Q: What does DFT (r2SCAN) give for a substitutional niobium impurity at the zirconium site in GaZr2N [P6_3/mmc] (1 out of 16) (remark: doubtful)?
A: The energy of substitution is 0.96 eV.

Task: estimate the r²SCAN+rVV10 result for a substitutional tungsten impurity at the aluminum site in L21 AlFeCo2 (1 out of 8).
Answer: energy of substitution 1.49 eV

Q: What does DFT-LDA give for a substitutional carbon impurity at the oxygen site (4-fold site) in Ga2Ca2O5 [Ima2] (1 out of 20) (remark: doubtful: it includes the strain energy of another functional's geometry)?
A: The energy of substitution is 9.10 eV.

Task: estimate the r²SCAN+D3(BJ) result for a substitutional phosphorus impurity at the nitrogen site (site 1 of 3) in N5S5Cl [C2/c] (1 out of 20) (remark: doubtful).
Answer: energy of substitution -0.10 eV

Task: estimate the mBEEF result for a substitutional nitrogen impurity at the sulfur site (next to 1 Mg and 3 Ti) in Ti3ScMg2S8 [R-3m] (1 out of 16) (remark: doubtful: it includes the strain energy of another functional's geometry).
Answer: energy of substitution 0.77 eV

Task: estimate the hybrid DFT (HSE06) result for a substitutional lead impurity at the antimony site in Cu2LiSbSe4 [I-42m] (1 out of 4).
Answer: energy of substitution 0.63 eV

Q: What does hybrid DFT (HSE06) give for a substitutional selenium impurity at the oxygen site (next to 4 Y) in MoY6O12 [R-3] (1 out of 36) (remark: doubtful: the cell isn't fully relaxed)?
A: The energy of substitution is 5.73 eV.

Task: estimate the DFT (PBEsol) result for a substitutional chlorine impurity at the oxygen site in cubic perovskite NbBaO3 (1 out of 24).
Answer: energy of substitution 4.55 eV

Q: What does mBEEF give for a substitutional rhodium impurity at the iron site in Fe2NbBa3O9 [P-3m1] (1 out of 4) (remark: doubtful: it includes the strain energy of another functional's geometry)?
A: The energy of substitution is 1.15 eV.

Q: What does hybrid DFT (HSE06) give for Cl substituting for F in LaInF6 [Fm-3m] (1 in 24) (remark: doubtful: it includes the strain energy of another functional's geometry)?
A: The energy of substitution is 2.43 eV.

Task: estimate the hybrid DFT (HSE06) result for a substitutional sulfur impurity at the phosphorus site (site 2 of 2) in ZrP [R3m] (1 out of 14).
Answer: energy of substitution -0.16 eV

Task: estimate the SevenNet-0 (machine-learned potential) result for a substitutional lead impurity at the aluminum site in Al2CuCoRh2Ti2 [P-4m2] (1 out of 8).
Answer: energy of substitution 2.10 eV

Task: estimate the vdW-DF2 result for Ag substituting for Ru in HfRuCo2B [P2/m] (1 in 6) (remark: doubtful: it includes the strain energy of another functional's geometry).
Answer: energy of substitution 2.50 eV

Task: estimate the DFT (r2SCAN) result for a substitutional aluminum impurity at the indium site in InAgSTe [I2_12_12_1] (1 out of 8).
Answer: energy of substitution -0.73 eV

Task: estimate the DFT (r2SCAN) result for a substitutional titanium impurity at the indium site (next to 3 As and 1 P) in Ga3In4P3As4 [Cm] (1 out of 12).
Answer: energy of substitution -0.13 eV

Task: estimate the PET-OMat-S (machine-learned potential) result for Sb substituting for Se (next to 2 Hg and 2 Zn) in CdHg2Zn2Se5 [F222] (1 in 15).
Answer: energy of substitution 1.49 eV

Task: estimate the DFT (PBEsol) result for Se substituting for Cl in La3Ga4Cl [I4/mcm] (1 in 4).
Answer: energy of substitution -0.09 eV

Task: estimate the DFT (PBEsol) result for Zn substituting for Ga in In2GaP3 [P21] (1 in 4).
Answer: energy of substitution 0.84 eV

Q: What does AM05 give for Re substituting for Pb in β-PbO2 [P42/mnm] (1 in 8) (remark: doubtful: it includes the strain energy of another functional's geometry)?
A: The energy of substitution is -3.13 eV.

Q: What does DFT (PBEsol) give for a substitutional gallium impurity at the cadmium site (site 2 of 2) in ordered Cd0.4Zn0.6Te [Cm] (1 out of 6)?
A: The energy of substitution is 1.03 eV.

Q: What does hybrid DFT (HSE06) give for a substitutional palladium impurity at the bismuth site in Bi2O2Te [I4/mmm] (1 out of 10)?
A: The energy of substitution is 0.51 eV.

Q: What does DFT (r2SCAN) give for a substitutional tin impurity at the aluminum site in Al4Zn3Ba [P4/mmm] (1 out of 16) (remark: doubtful)?
A: The energy of substitution is 0.00 eV.

Task: estimate the DFT (r2SCAN) result for a substitutional zinc impurity at the silicon site in FeSi-type RuSi [P2_13] (1 out of 16).
Answer: energy of substitution 1.43 eV

Q: What does hybrid DFT (HSE06) give for a substitutional oxygen impurity at the nitrogen site (site 3 of 3) in HfTi2CN2 [P-3m1] (1 out of 16)?
A: The energy of substitution is -1.33 eV.

Task: estimate the PET-MAD-S 1.6 (machine-learned potential) result for a substitutional mercury impurity at the indium site (next to 4 Ga and 8 In) in BiGaIn6 [P4/mmm] (1 out of 24).
Answer: energy of substitution 0.04 eV

Task: estimate the DFT-LDA result for a substitutional cadmium impurity at the indium site in ordered In0.2Al0.8P0.4As0.6 [I-4m2] (1 out of 5) (remark: doubtful: it includes the strain energy of another functional's geometry).
Answer: energy of substitution 0.95 eV

Q: What does DFT (PBEsol) give for a substitutional rhodium impurity at the copper site (next to 6 Ag and 6 Cu) in Al2Cu2Ag3 [R3m] (1 out of 8)?
A: The energy of substitution is 0.19 eV.

Q: What does DFT (r2SCAN) give for a substitutional sulfur impurity at the boron site in RhIrBaB2 [I-4m2] (1 out of 10)?
A: The energy of substitution is -0.51 eV.

Task: estimate the hybrid DFT (HSE06) result for a substitutional cadmium impurity at the copper site in Sn3CuAu4 [P-6m2] (1 out of 4).
Answer: energy of substitution -0.88 eV

Task: estimate the DFT (r2SCAN) result for a substitutional gallium impurity at the silicon site (9-fold site) in Nb5Si3 [Fmmm] (1 out of 12).
Answer: energy of substitution 0.78 eV

Q: What does DFT (PBEsol) give for a substitutional antimony impurity at the cobalt site in A15 CoV3 (1 out of 8)?
A: The energy of substitution is 0.97 eV.

Q: What does DFT (PBEsol) give for a substitutional copper impurity at the nickel site in ZnNi4U [F-43m] (1 out of 16)?
A: The energy of substitution is 0.57 eV.